Simulation summary

The reaction O-H* + HfCp(NMe2)3 → O-Hf(C5H5)(NMe2)2* + HNMe2 (HfCp(NMe2)3 = (cyclopentadienyl)tris(dimethylamido)hafnium) on a-InGaZnO4 slab with 6.9 surface OH per nm² (in-plane cell area 1.16 nm², pressure of the gas 10 Pa) was studied in transition-state theory on HSE06-D3(BJ)//r2SCAN+rVV10 (remark: r2SCAN+rVV10 missed its lab check on sticking probabilities; a lower path may exist; one patch of a glass that a learned potential made; the slab has a lower form; with estimated vibrations), where its log10(r_net / s⁻¹) per site at 150 °C, competing reactions neglected equals 1.0, its log10(r_net / s⁻¹) per site at 250 °C, competing reactions neglected equals 3.2, its log10(r_net / s⁻¹) per site at 350 °C, competing reactions neglected equals 4.0 and its log10(r_net / s⁻¹) per site at 450 °C, competing reactions neglected equals 3.5. The reaction O-H* + Hf(OiPr)4 → O-Hf(OiPr)3* + iPrOH (Hf(OiPr)4 = tetraisopropoxohafnium) on a-Al2O3 slab with 7.2 surface OH per nm² (in-plane cell area 2.22 nm², pressure of the gas 10 Pa) was studied in transition-state theory on HSE06-D3(BJ)//r2SCAN+rVV10 (remark: r2SCAN+rVV10 missed its lab check on sticking probabilities; a lower path may exist; one patch of a glass that a learned potential made; the slab has a lower form), where its lg(k_rev/s⁻¹), T = 250 °C equals 7.8.